{"formula": "InxAl1−xAs (x = 0.375)/InAs1−xPx (x = 0.375) interface on InP(001)", "xc": "HSE06 + spin-orbit coupling", "conduction band offset Ec(InAs0.625P0.375) − Ec(In0.375Al0.625As) [eV]": -0.693, "valence band offset Ev(In0.375Al0.625As) − Ev(InAs0.625P0.375) [eV]": -0.221, "theoretical Eg(In0.375Al0.625As) [eV]": 1.611, "theoretical Eg(InAs0.625P0.375) [eV]": 0.697}
{"formula": "ZnSe1−xTex (x = 0.25)/zinc selenide interface on ZnSe(001)", "xc": "HSE06 + spin-orbit coupling", "conduction band offset Ec(ZnSe) − Ec(ZnSe0.75Te0.25) [eV]": -0.071, "valence band offset Ev(ZnSe0.75Te0.25) − Ev(ZnSe) [eV]": 0.463, "theoretical Eg(ZnSe0.75Te0.25) [eV]": 1.931, "theoretical Eg(ZnSe) [eV]": 2.323}
{"formula": "In0.3125Al0.1875Ga0.5Sb/In0.1875Al0.8125As0.125Sb0.875 on GaSb(001)", "xc": "HSE06 + spin-orbit coupling", "conduction band offset Ec(In0.1875Al0.8125As0.125Sb0.875) − Ec(In0.3125Al0.1875Ga0.5Sb) [eV]": 0.337, "valence band offset Ev(In0.3125Al0.1875Ga0.5Sb) − Ev(In0.1875Al0.8125As0.125Sb0.875) [eV]": 0.396, "theoretical Eg(In0.3125Al0.1875Ga0.5Sb) [eV]": 0.676, "theoretical Eg(In0.1875Al0.8125As0.125Sb0.875) [eV]": 1.409}
{"formula": "Al0.5Ga0.5As/In0.3125Al0.6875As0.75P0.25 on GaAs(001)", "xc": "HSE06 + spin-orbit coupling", "conduction band offset Ec(In0.3125Al0.6875As0.75P0.25) − Ec(Al0.5Ga0.5As) [eV]": -0.199, "valence band offset Ev(Al0.5Ga0.5As) − Ev(In0.3125Al0.6875As0.75P0.25) [eV]": 0.082, "theoretical Eg(Al0.5Ga0.5As) [eV]": 1.956, "theoretical Eg(In0.3125Al0.6875As0.75P0.25) [eV]": 1.839}
{"formula": "AlAs1−xPx (x = 0.5)/gallium phosphide interface on AlP(001)", "xc": "HSE06 + spin-orbit coupling", "conduction band offset Ec(GaP) − Ec(AlAs0.5P0.5) [eV]": 0.490, "valence band offset Ev(AlAs0.5P0.5) − Ev(GaP) [eV]": -0.241, "theoretical Eg(AlAs0.5P0.5) [eV]": 1.900, "theoretical Eg(GaP) [eV]": 2.149}
{"formula": "potassium tantalate/NaTaxNb1−xO3 (x = 0.25) interface on KTaO3(001)", "xc": "a dielectric-dependent hybrid + spin-orbit coupling", "remark": "this method failed a lab check: barrier for electrons", "conduction band offset Ec(NaTa0.25Nb0.75O3) − Ec(KTaO3) [eV]": -0.341}
{"formula": "gallium nitride/In0.1875Al0.6875Ga0.125N interface on GaN(0001)", "xc": "HSE06 + spin-orbit coupling", "conduction band offset Ec(In0.1875Al0.6875Ga0.125N) − Ec(GaN) [eV]": 0.234, "theoretical Eg(GaN) [eV]": 3.223, "theoretical Eg(In0.1875Al0.6875Ga0.125N) [eV]": 3.781}
{"formula": "AlxGa1−xN (x = 0.8125)/In0.125Al0.5625Ga0.3125N interface on GaN(0001)", "xc": "HSE06 + spin-orbit coupling", "conduction band offset Ec(In0.125Al0.5625Ga0.3125N) − Ec(Al0.8125Ga0.1875N) [eV]": -0.768, "theoretical Eg(Al0.8125Ga0.1875N) [eV]": 4.669, "theoretical Eg(In0.125Al0.5625Ga0.3125N) [eV]": 3.778}
{"formula": "Ge/Zn0.8125Cd0.0625Mg0.125Se on Ge(110)", "xc": "HSE06 + spin-orbit coupling", "remark": "this method failed a lab check: barrier for electrons", "conduction band offset Ec(Zn0.8125Cd0.0625Mg0.125Se) − Ec(Ge) [eV]": 0.029}
{"formula": "KxAg1−xTaO3 (x = 0.5)/KxNa1−xTaO3 (x = 0.5) interface on K0.5Na0.5TaO3(001)", "xc": "a dielectric-dependent hybrid + spin-orbit coupling", "remark": "this method failed a lab check: barrier for electrons", "conduction band offset Ec(K0.5Na0.5TaO3) − Ec(K0.5Ag0.5TaO3) [eV]": 0.048}
{"formula": "GaAs1−xSbx (x = 0.4375)/InxGa1−xAs (x = 0.375) interface on InP(110)", "xc": "HSE06 + spin-orbit coupling", "conduction band offset Ec(In0.375Ga0.625As) − Ec(GaAs0.5625Sb0.4375) [eV]": -0.399, "valence band offset Ev(GaAs0.5625Sb0.4375) − Ev(In0.375Ga0.625As) [eV]": 0.322, "theoretical Eg(GaAs0.5625Sb0.4375) [eV]": 0.653, "theoretical Eg(In0.375Ga0.625As) [eV]": 0.575}
{"formula": "InxGa1−xP (x = 0.5)/germanium interface on GaAs(110)", "xc": "HSE06 + spin-orbit coupling", "remark": "this method failed a lab check: barrier for electrons", "conduction band offset Ec(Ge) − Ec(In0.5Ga0.5P) [eV]": -0.235}
{"formula": "zinc telluride/Cd0.125Mg0.875S0.4375Te0.5625 interface on ZnTe(001)", "xc": "HSE06 + spin-orbit coupling", "conduction band offset Ec(Cd0.125Mg0.875S0.4375Te0.5625) − Ec(ZnTe) [eV]": -0.110, "valence band offset Ev(ZnTe) − Ev(Cd0.125Mg0.875S0.4375Te0.5625) [eV]": 0.774, "theoretical Eg(ZnTe) [eV]": 1.989, "theoretical Eg(Cd0.125Mg0.875S0.4375Te0.5625) [eV]": 2.653}
{"formula": "Si1−xGex (x = 0.65625)/Si1−xGex (x = 0.4375) interface on Si0.5Ge0.5(001)", "xc": "HSE06 + spin-orbit coupling", "conduction band offset Ec(Si0.5625Ge0.4375) − Ec(Si0.34375Ge0.65625) [eV]": -0.165, "valence band offset Ev(Si0.34375Ge0.65625) − Ev(Si0.5625Ge0.4375) [eV]": 0.209, "theoretical Eg(Si0.34375Ge0.65625) [eV]": 0.911, "theoretical Eg(Si0.5625Ge0.4375) [eV]": 0.955}
{"formula": "SrTiO3/La0.5Y0.5Al0.25Sc0.75O3 on La0.5Y0.5Al0.25Sc0.75O3(001)", "xc": "a dielectric-dependent hybrid + spin-orbit coupling", "remark": "this method failed a lab check: barrier for electrons", "conduction band offset Ec(La0.5Y0.5Al0.25Sc0.75O3) − Ec(SrTiO3) [eV]": 2.736}
{"formula": "AlAs1−xSbx (x = 0.8125)/InxGa1−xAs (x = 0.9375) interface on InAs(001)", "xc": "HSE06 + spin-orbit coupling", "conduction band offset Ec(In0.9375Ga0.0625As) − Ec(AlAs0.1875Sb0.8125) [eV]": -1.296, "valence band offset Ev(AlAs0.1875Sb0.8125) − Ev(In0.9375Ga0.0625As) [eV]": 0.100, "theoretical Eg(AlAs0.1875Sb0.8125) [eV]": 1.472, "theoretical Eg(In0.9375Ga0.0625As) [eV]": 0.277}